Simulation summary

formula & symmetry & functional & theoretical band gap Eg [eV] \\
\hline
Ce2NBr & No. 166 & r2SCAN meta-GGA & 0.00 \\
MgCd7O8 & No. 225 & HSE06 hybrid DFT & 1.09 \\
AgZn2InTe4 & No. 121 & HSE06 hybrid DFT & 1.46 \\
Sr2GeTe2Se2 & No. 11 & r2SCAN+rVV10 & 0.62 \\